Computed values

We ran r2SCAN on GeTe (space group P4/m, #83) and found that its lattice constant a is 11.40 Å, its lattice constant c is 4.010 Å, its density is 5.106 g/cm³, its mean distance to the nearest neighbour is 2.730 Å and its shortest distance between two atoms is 2.717 Å. As measured, GeTe (R3m) has a density of 6.14 g/cm³.
We ran PBEsol on the neutral Al_As defect (site 2 of 4) in In₄Al₃As₄Sb₃ (space group Cm, #8) (cell size N_atoms = 42) (remark: doubtful: it relaxed to a cell whose proportions differ from the given one's by over 8%) and found that its net spin moment of the cell is 0.659 μB and its largest spin moment on one atom is 0.074 μB.
We ran PBEsol on a (100)-oriented RbCaCl₃ surface (space group I4/mcm, #140) (7.4 Å slab) and found that its surface energy is 0.25 J/m2.
When the (11-20) surface of CsKNa2Te2 (space group P-3m1) (10.7 Å film) is calculated with MS-PBEl (remark: doubtful: it includes the strain energy of another functional's geometry), the surface energy is 0.26 J/m2.
We ran PBEsol on the (010) surface of MnFe2Co3 (space group Cmmm) (12.0 Å film) and found that its net magnetic moment is 2.14 μB/atom.
We ran HSE06 on a freestanding sheet of CrSeBr (space group P3m1, #156) (3-layer stack) and found that its largest spin moment on one atom is 3.223 μB.
When BiAsSe₃ (space group R3m, #160) is calculated with mBEEF, the hole mass (harmonic mean over directions) is 0.683 m_e.
We ran r2SCAN on Ca₂Ir₂GaSi (space group P4mm, #99) and found that its elastic constant C33 is 87.01 GPa, its elastic constant C44 is 40.19 GPa, its Poisson's ratio (Hill average) is 0.221, its longitudinal speed of sound in a polycrystal is 4.384 km/s, its transverse speed of sound in a polycrystal is 2.623 km/s and its elastic Debye temperature is 316.5 K.
We ran LDA on a (110)-oriented Fe₃Ge surface (space group Fm-3m, #225) (8.0 Å slab) and found that its net magnetic moment is 1.54 μB/atom.
We ran r2SCAN on the neutral Vac_Al defect (site 2 of 6) in Al₆NP₄As (space group Pm, #6) (24-atom cell, μ_i = μ_i(pure element)) and found that its formation energy is 4.18 eV.
When the Ni_Al defect in Fe₂CoAl₄ (space group I4/mmm, #139) (1 in every 16 substituted) is calculated with HSE06, the substitution energy is 2.19 eV.
We ran PBEsol on the (11-20) surface of Sc2Pd3Sn2 (space group R3m) (4.5 Å film) and found that its surface energy is 1.29 J/m2.
We ran v2-sregTM on a (10-11)-oriented Ag₃Al₄ surface (space group R-3m, #166) (7.6 Å slab) and found that its work function is 4.31 eV.
We ran r2SCAN+SOC on a (11-20)-oriented Sc₃HfSn₂C₂ surface (space group P3m1, #156) (8.3 Å slab) (remark: doubtful: it includes the strain energy of another functional's geometry) and found that its surface energy is 1.79 J/m2.
When the K_La defect in LaCo₂BP (space group I4mm, #107) (1 in every 5 substituted) is calculated with HSE06, the density of states within about 0.4 eV of the Fermi level is 0.309 states/eV per atom.
We ran LDA on CaPb3O2Po2 (space group Imma) (remark: doubtful: it includes the strain energy of another functional's geometry) and found that its energy of mixing from Pb2OPo and Ca2OPo in the P4/nmm structure is 74.40 meV/atom.